Calculated properties

monoclinic HfO2(001) on amorphous SiO2, O vacancy (charge 0; 2.5 Å into the monoclinic HfO2 from the interface; nearest its centre are Hf at 2.0 Å, Hf at 2.2 Å and Hf at 2.2 Å) in a stack by PBEsol on HSE06 geometries (remark: atoms' shifts narrowly missed their lab check; one small model of the interface) -> defect-induced initial-state Hf 4f CLS of a single atom at 2.0 Å from the centre of the defect -0.10 eV, initial-state contribution to the defect-induced Hf 4f binding-energy shift ΔE_B, averaged over 2 atoms at a distance of 2.2 Å from the defect center -0.24 eV, defect-induced initial-state Hf 4f CLS of a single atom at 2.3 Å from the centre of the defect -0.11 eV, defect-induced initial-state O 1s CLS of a single atom at 2.4 Å from the centre of the defect 0.14 eV, defect-induced initial-state O 1s CLS of a single atom at 2.5 Å from the centre of the defect 0.07 eV, defect-induced O 1s BE shift without final-state effects (one atom 2.6 Å from the defect center, lower signed value of the 2 site types there) 0.07 eV